First-principles data

According to DFT (r2SCAN), an Ag-for-Pb substitution (Ag_Pb) in tetragonal PTO (P4mm) (remark: the spin is unsure) has an unpaired electron number in the q = +1 state of 0.0, an unpaired electron number in the q = 0 state of 1 and an unpaired electron number in the q = -1 state of 0.0.
According to DFT (r2SCAN), a Pd-for-Ba substitution (Pd_Ba) in rhombohedral BTO (remark: the spin is unsure) has an unpaired electron number in the q = +2 state of 0.0, an unpaired electron number in the q = +1 state of 1, an unpaired electron number in the q = 0 state of 0.0, an unpaired electron number in the q = -1 state of 1, an unpaired electron number in the q = -2 state of 0.0 and a local magnetic moment on the Pd atom in charge state +1, within its PAW sphere of 0.54 μ_B.
At the r2SCAN+rVV10 level, a Ti-for-Al substitution (Ti_Al) in AlGaSb2 (P-4m2) (an ordered alloy) (remark: the spin is unsure) shows an unpaired electron number in the q = +1 state of 0.0, an unpaired electron number in the q = 0 state of 1, an unpaired electron number in the q = -1 state of 2, a local magnetic moment on the Ti atom in charge state 0, within its PAW sphere of 0.91 μ_B and a local magnetic moment on the Ti atom in charge state -1, within its PAW sphere of 1.44 μ_B.
According to r2SCAN+rVV10, interstitial Pd (Pd_i) in AlIn3As4 (P-43m) (an ordered alloy) (remark: the spin is unsure; a lower state may be missing) has an unpaired electron number in the q = +1 state of 1, an unpaired electron number in the q = 0 state of 0.0 and a local magnetic moment on the Pd atom in charge state +1, within its PAW sphere of 0.23 μ_B.
At the DFT (r2SCAN) level, a Be-for-Mg substitution (Be_Mg) in ZnMgO2 (Pmc2_1) (an ordered alloy) shows an unpaired electron number in the q = +1 state of 1 and an unpaired electron number in the q = 0 state of 0.0.
According to DFT (r2SCAN), interstitial Fe (Fe_i) in zeta-niobium(V) oxide (remark: a lower state may be missing) has an unpaired electron number in the q = +5 state of 3, an unpaired electron number in the q = +3 state of 5, an unpaired electron number in the q = +2 state of 4, an unpaired electron number in the q = +1 state of 3, an unpaired electron number in the q = 0 state of 2 and a local magnetic moment on the Fe atom in charge state +5, within its PAW sphere of 2.40 μ_B.
According to r2SCAN+rVV10, a Ge-for-Sb substitution (Ge_Sb) in Al2SbAs (P-4m2) (an ordered alloy) has an unpaired electron number in the q = 0 state of 1, an unpaired electron number in the q = -1 state of 0.0 and a local magnetic moment on the Ge atom in charge state 0, within its PAW sphere of 0.15 μ_B.
According to r2SCAN+rVV10, a Re-for-Ge substitution (Re_Ge) in cristobalite-like germanium diselenide (I-42d) (remark: the spin is unsure) has an unpaired electron number in the q = +2 state of 1, an unpaired electron number in the q = +1 state of 0.0, an unpaired electron number in the q = 0 state of 1, an unpaired electron number in the q = -1 state of 0.0, an unpaired electron number in the q = -2 state of 1 and an unpaired electron number in the q = -3 state of 0.0.
According to DFT (r2SCAN), Cd on B's site in zinc-blende BP (F-43m) has an unpaired electron number in the q = +1 state of 0.0, an unpaired electron number in the q = 0 state of 1, an unpaired electron number in the q = -1 state of 0.0 and a local magnetic moment on the Cd atom in charge state 0, within its PAW sphere of 0.08 μ_B.
According to DFT (r2SCAN), interstitial Si (Si_i) in Al3InP4 (P-43m) (an ordered alloy) (remark: the spin is unsure; a lower state may be missing; the guest may have taken a host atom's site) has an unpaired electron number in the q = +4 state of 0.0 and an unpaired electron number in the q = 0 state of 0.0.
According to DFT (r2SCAN), Re on In's site in InAl7N8 (Cm) (an ordered alloy) (remark: the spin is unsure) has an unpaired electron number in the q = +4 state of 0.0, an unpaired electron number in the q = +3 state of 1, an unpaired electron number in the q = +2 state of 2, an unpaired electron number in the q = +1 state of 1, an unpaired electron number in the q = 0 state of 0.0 and a local magnetic moment on the Re atom in charge state +3, within its PAW sphere of 0.74 μ_B.
At the DFT (r2SCAN) level, a C-for-O substitution (C_O) in alpha-niobium dioxide (I4_1/a) (on the 16f site with 3 Nb neighbours at a mean 2.04 Å) (remark: a lower state may be missing) shows an unpaired electron number in the q = 0 state of 0.0, an unpaired electron number in the q = -1 state of 1, an unpaired electron number in the q = -2 state of 0.0 and a local magnetic moment on the C atom in charge state -1, within its PAW sphere of -0.02 μ_B.
According to r2SCAN+rVV10, interstitial Mo (Mo_i) in BiSbTe3 (P2/m) (an ordered alloy) (remark: the spin is unsure; a lower state may be missing) has an unpaired electron number in the q = +3 state of 3, an unpaired electron number in the q = +1 state of 1, an unpaired electron number in the q = 0 state of 0.0, a local magnetic moment on the Mo atom in charge state +3, within its PAW sphere of 2.38 μ_B and a local magnetic moment on the Mo atom in charge state +1, within its PAW sphere of 0.99 μ_B.
At the DFT (r2SCAN) level, Be on Ti's site in Pb2ZrTiO6 (R3m) shows an unpaired electron number in the q = -1 state of 1 and an unpaired electron number in the q = -2 state of 0.0.
According to DFT (r2SCAN), interstitial Si in MgZn3Se4 (P-43m) (an ordered alloy) (remark: the spin is unsure; a lower state may be missing; the guest may have taken a host atom's site) has an unpaired electron number in the q = +4 state of 0.0.
According to DFT (r2SCAN), Nb on Al's site in rhombohedral LaAlO3 (R-3c) (remark: the spin is unsure) has an unpaired electron number in the q = +2 state of 0.0, an unpaired electron number in the q = +1 state of 1, an unpaired electron number in the q = 0 state of 2, an unpaired electron number in the q = -1 state of 3, a local magnetic moment on the Nb atom in charge state +1, within its PAW sphere of 0.65 μ_B and a local magnetic moment on the Nb atom in charge state 0, within its PAW sphere of 1.22 μ_B.
According to r2SCAN+rVV10, an Ag-for-Cd substitution (Ag_Cd) in cadmium telluride has an unpaired electron number in the q = 0 state of 1, an unpaired electron number in the q = -1 state of 0.0 and a local magnetic moment on the Ag atom in charge state 0, within its PAW sphere of 0.06 μ_B.
According to DFT (r2SCAN), Pt on Sr's site in cubic SrTiO3 (Pm-3m) (remark: the spin is unsure) has an unpaired electron number in the q = +6 state of 2, an unpaired electron number in the q = +5 state of 1, an unpaired electron number in the q = +4 state of 0.0, an unpaired electron number in the q = +1 state of 1 and an unpaired electron number in the q = 0 state of 0.0.
At the DFT (r2SCAN) level, a vanadium-for-Si substitution in silicon carbodiimide nitride (Aea2) shows an unpaired electron number in the q = +1 state of 0.0, an unpaired electron number in the q = 0 state of 1, an unpaired electron number in the q = -1 state of 2, an unpaired electron number in the q = -2 state of 3, a local magnetic moment on the V atom in charge state 0, within its PAW sphere of 0.97 μ_B and a local magnetic moment on the V atom in charge state -1, within its PAW sphere of 1.79 μ_B.
At the r2SCAN+rVV10 level, interstitial As (As_i) in ZnMgSe2 (P-4m2) (an ordered alloy) (remark: the spin is unsure; a lower state may be missing) shows an unpaired electron number in the q = +1 state of 0.0, an unpaired electron number in the q = 0 state of 1, an unpaired electron number in the q = -1 state of 0.0 and a local magnetic moment on the As atom in charge state 0, within its PAW sphere of 0.31 μ_B.
At the r2SCAN+rVV10 level, Rh on Cd's site in wurtzite CdSe (P63mc) (remark: the spin is unsure) shows an unpaired electron number in the q = +2 state of 1, an unpaired electron number in the q = +1 state of 2, an unpaired electron number in the q = 0 state of 3, a local magnetic moment on the Rh atom in charge state +2, within its PAW sphere of 0.59 μ_B, a local magnetic moment on the Rh atom in charge state +1, within its PAW sphere of 1.23 μ_B and a local magnetic moment on the Rh atom in charge state 0, within its PAW sphere of 1.88 μ_B.
According to DFT (r2SCAN), an Au-for-Ga substitution (Au_Ga) in AlGa3P4 (P-43m) (an ordered alloy) (remark: the spin is unsure) has an unpaired electron number in the q = -1 state of 1, an unpaired electron number in the q = -2 state of 0.0 and a local magnetic moment on the Au atom in charge state -1, within its PAW sphere of 0.19 μ_B.